First-principles data

Q: What does r²SCAN+rVV10 with HSE06 band edges give for Fd-3m LaRh2(100) on I-4 Cu2ZnSnS4(100) (remark: this method failed a lab check: a barrier's change between two metals on one substrate)?
A: The n-type SBH is 0.499 eV and the p-type SBH is 0.831 eV.